Within DFT (PBEsol), a neutral I_Na center in NaIn2GaI4 in P2/m, monoclinic (32-atom cell, from the pure elements) is found to have a formation energy of 2.74 eV. Within SG4, a neutral Cu_i center in AgCu2SbS4 in I-42m, tetragonal (32-atom cell, from the pure elements) (remark: doubtful: it includes the strain energy of another functional's geometry) is found to have a formation energy of 0.62 eV.